DFT results

At the r²SCAN level, the (110) surface of ScHfCu2 (Fm-3m) shows a surface energy of 1.59 J/m^2.